DFT results

## CoSi [P2<sub>1</sub>3, #198], unsupported 1.1-nm-thick nanosheet with (100) faces, made, 20 atomic planes, top and bottom both Co/Si-terminated, each 0.87 Å from the next Co/Si layer inward as cut, ordered overlayer of 5.2 N adatoms per nm² on the upper surface
RPBE on rescaled r2SCAN geometries results
remark: not checked against measurements
adsorption energy per N atom (against ½ N2, negative if bound, without zero-point energy): 0.47 eV